First-principles data

Crystal, Space group, Case, Theory, Remark, Result, measured
In2 Sb1 Ti5, I4/mmm, "neutral Sb on the In site, supercell of 32 atoms", HSE, -, electronic density of states near the Fermi level (within about 0.4 eV) 0.490 states/eV per atom, -
U2RuC2, I4/mmm, "O substituting for C, 1 in 10", r²SCAN, -, electronic density of states near the Fermi level (within about 0.4 eV) 0.972 states/eV per atom; spin polarization near the Fermi level 66.24 %; net spin magnetization integrated over the cell 10.9 μB; maximum atom-resolved spin moment 1.294 μB, -
Cl5 Cs2 F1 Ir1, I4mm, -, GGA-PBEsol, -, transverse wave speed cT in a polycrystalline solid 1.165 km s⁻¹; Debye temperature from elastic constants 126.8 K, -
Cu2FeSnS4, I-42m, "(100) surface, 5.4 Å film", GGA-PBEsol, not the ground state, average nearest-neighbor distance ⟨dNN⟩ 2.188 angstrom; slab thickness between the outermost nuclei 5.085 angstrom; shortest interatomic contact 2.091 angstrom, -
TiIn, Pmma, "(001) surface, 10.2 Å film", HSEsol, doubtful: it includes the strain energy of another functional's geometry, specific surface energy 1.4 J m-2, -
SrCa3Pt, Pm-3m, "neutral Sr-on-Ca antisite, 40-atom cell", r²SCAN, -, electronic density of states near the Fermi level (within about 0.4 eV) 0.650 states/eV per atom, -
MgPbS2, C2/m, "(100) surface, 5.6 Å film", mBEEF, -, theoretical min. direct gap 2.559 eV, -
Pt1 Y5 Zn4, P4/mmm, "(110) facet, film 7.5 angstroms in thickness", r2SCAN+SOC, -, E_vac − EF 3.6 eV, -
Al5 Cu4 Ru1, Cm, "neutral vacant Cu site (next to 6 Al, 3 Cu and 1 Ru), supercell of 30 atoms", r²SCAN, -, electronic density of states near the Fermi level (within about 0.4 eV) 0.334 states/eV per atom, -
Cu1 Ge2 Pt3 Sc3, P-62m, -, GGA-PBEsol, -, electronic density of states near the Fermi level (within about 0.2 eV) 0.524 states/eV per atom; polycrystalline shear modulus in the Voigt-Reuss-Hill approximation 67.28 GPa; E_Hill 176.7 GPa; C11 261.7 GPa; C12 113.0 GPa; C13 120.2 GPa, -
Cd5 Mg3 S8, R3m, "neutral vacant Mg site (site 2 of 3), supercell of 48 atoms", PBEsol+SOC, "doubtful: the moment doesn't fit the electron count, so bands are partly filled on this k-mesh", net spin magnetization integrated over the cell 1.592 μB; maximum atom-resolved spin moment 0.262 μB; maximum absolute site-resolved orbital moment m_orb 0.006 μB, -
Li3PS4, Pmn21, "neutral Li vacancy (site 2 of 2), 32-atom cell", r²SCAN, -, net spin magnetization integrated over the cell 1 μB; maximum atom-resolved spin moment 0.147 μB, -
SrCaPb2Te4, P2/m, "Sn substituting for Pb (site 1 of 2), 1 in 8", DD-r2SCANH, -, theoretical largest energy gap near the Fermi level 2.271 eV; theoretical highest occupied to lowest unoccupied eigenvalue gap 2.271 eV, -
Al1 Co4 Ge4 Si3, I-42m, -, PET-OMat-S (machine-learned potential), -, transverse wave speed cT in a polycrystalline solid 2.749 km s⁻¹; Debye temperature from elastic constants 379.1 K, -
body-centered cubic V, -, "(10-11) facet, film 10.2 angstroms in thickness", GGA-PBEsol, -, E_vac − EF 4.9 eV, V (Im-3m): work function 4.3 eV (bulk)
Mo3Te4, R-3, "I substituting for Te (3-fold site), 1 in 16", TM, -, energy of substitution -0.4 eV, -